G0W0@ωB97X-D3(BJ)//ωB97X-D3(BJ) gives gaseous Sc(NMe2)2(OH) (name: bis(dimethylamido)(hydroxo)scandium) (remark: not checked against measurements) a negative of the energy of occupied level 7 relative to vacuum, counted from the highest, degenerate levels grouped of 12.9 eV, a negative of the energy of occupied level 8 relative to vacuum, counted from the highest, degenerate levels grouped of 13.5 eV, a negative of the energy of occupied level 9 relative to vacuum, counted from the highest, degenerate levels grouped of 14.7 eV, a negative of the energy of occupied level 10 relative to vacuum, counted from the highest, degenerate levels grouped of 15.1 eV, a negative of the energy of occupied level 11 relative to vacuum, counted from the highest, degenerate levels grouped of 15.1 eV and a negative of the energy of occupied level 12 relative to vacuum, counted from the highest, degenerate levels grouped of 15.5 eV.
r2SCAN on r2SCAN+rVV10 geometries predicts that a Mo atom (bonded to 2 O and 2 Cl, and to O of the surface) of intact adsorbed MoO2Cl2 on hydroxyl-covered anatase TiO<sub>2</sub>(001) with a terminal OH density of 4.7 × 10¹⁴ cm⁻² (coverage = 0.78/nm2) (remark: the real surface's full reconstruction is left out; less sure, as electrons probably drifted into a level that the hole pulls down) has a Bader atomic charge q(Mo) in the core-hole final state, hole charge counted of 2.24 e and a ΔN<sub>Bader</sub> of the adsorbate (core-hole state minus ground state, overestimates charge transfer) of 0.43.
HSE06 (relaxed in HSE06) predicts that O interstitial in amorphous In-Ga-Zn-O (In:Ga:Zn = 2:1:3) (at a site where it rests at charge 0 as a peroxide ion, with O bonded to Ga at 1.91 Å, In at 2.38 Å, and O bonded to Zn at 2.01 Å, Zn at 2.02 Å, Zn at 2.15 Å, Fermi level at the conduction band minimum, against ½O2) (remark: a learned potential made the glass; not checked against measurements, and a related check on crystals missed; one site in one model; includes a lasting rearrangement of the glass) has an energy of formation for charge state -2 of -0.73 eV.
r2SCAN predicts that B on Ga's site next to interstitial Be in wurtzite GaN [P63mc] (charge +2, Cs symmetry, local vibrational mode: the 5th highest of 13) (remark: may lie within the host's longitudinal optical band) has a harmonic wavenumber ν̃ of 770 1/cm and an ω<sub>harm</sub> (defect B: ¹¹B → ¹⁰B) of 772 1/cm.
HSE06 predicts that Nb on Zr's site next to Sc on Zr's site in monoclinic ZrO2 [P21/c] (charge +1, spin 1/2, about C1 symmetry, nucleus: Sc with 7 O at 2.12 to 2.31 Å, part of the defect, 2.2 Å from the atom with the most spin) (remark: transition-metal guests' couplings missed their lab check; a lower, rearranged state exists) has a ⁴⁵Sc principal hyperfine coupling constant (smallest in magnitude) of -11.0 MHz, a middle-magnitude principal ⁴⁵Sc HFCC of -12.6 MHz, a principal ⁴⁵Sc hyperfine coupling constant (largest in magnitude) of -13.0 MHz and a core spin-polarisation part of the isotropic HFCC of scandium-45 of 1.06 MHz.
ωB97X-D3(BJ) predicts that gaseous Zr(NHMe)(NMe2)3⁻ (doublet, anion of: tris(dimethylamido)(methylamido)zirconium) (remark: the ion is at best metastable) has a zero-point energy correction of 8.011 eV.
rev-vdW-DF2 on r2SCAN+rVV10 geometries predicts that the reaction Si-Si + CH3OH → Si-OCH3 + H-Si of one molecule with one Si-Si bond in hydrogenated amorphous Si network (H<sub>12</sub>Si<sub>108</sub>) in which 10% of the atoms are H (minimum from a search over such bonds) (remark: barely checked against measurements; a learned potential made the glass; some cells of the glass have a lower form; probably about 0.2 eV too low, to judge by coupled cluster on molecules) has an E(TS) − E(free molecule) − E(empty glass) of 0.43 eV.
rev-vdW-DF2 on r2SCAN+rVV10 geometries gives the reaction As-Se + NH3 → As-NH2 + H-Se of one molecule with one As-Se bond in amorphous As2Se3 (at one 2.42 Å bond picked as typical, with the attacked As bonded to 3 Se, and the leaving Se to 2 As at an angle of 100° to the bond) (remark: not checked against measurements; a learned potential made the glass) an E(pre-reaction complex) − E(empty glass) − E(free molecule) of 0.28 eV.